crystal  system  method  remark  shortest bond length W-F [Å]  longest bond length W-F [Å]  bond length W-O (to the surface) [Å]  height above the adsorbate-free surface's top heavy atom [Å]
amorphous Si2N2O with 1.7 NH2, 3.4 OH and 3.4 NH per nm²  W atom (bonded to 6 F, and to O of the surface) of intact adsorbed WF6, coverage 0.85 per nm²  r2SCAN+rVV10  one small patch, and a learned potential made the glass; the surface is metastable, as it has a lower form; a bond of the surface opens  1.85  1.99  1.85  0.7